First-principles data

When the tetragonal Na3SbS4 (001) surface (10.8 Å film) is calculated with r2SCAN+D3(BJ)-ATM, the surface energy σ is 0.4 J m⁻².
When Vac_S× in Ga2SSe2 in Cm (30-atom cell) is calculated with DD-r2SCANH (remark: doubtful), the computed maximum gap around the Fermi energy is 0.821 eV.